Calculated properties

## LaScO3 in P3m1, #156
PBE results
formation energy per atom: -3.3 eV/atom

## Ti2HfCN2 in Imm2, +0.5% uniaxial strain along [100]
PBEsol results
density of states within about 0.2 eV of the Fermi energy: 0.361 states/eV per atom
energy relative to the unstrained structure: 0.348 meV/atom
tension-positive uniaxial stress: 2.184 GPa

## Na2CoFeF6 in C2/m
CHGNet 0.3.0 (machine-learned potential) results
G_Hill: 8.78 GPa
VRH-averaged elastic modulus E: 24.59 GPa
Hill-averaged Poisson ratio: 0.400
longitudinal wave velocity of the polycrystalline aggregate: 3.760 km s⁻¹
polycrystalline shear wave velocity: 1.534 km s⁻¹
θD from the mean sound velocity: 224.4 K

## ZrMoS4 in P-6m2, #187, (0001) in-plane biaxial strain of +1%
GFN1-xTB (tight binding) results
remark: doubtful: it relaxed to a cell whose proportions differ from the given one's by over 8%
energy relative to the unstrained structure: 2.117 meV/atom
average in-plane stress (tensile positive): 1.680 GPa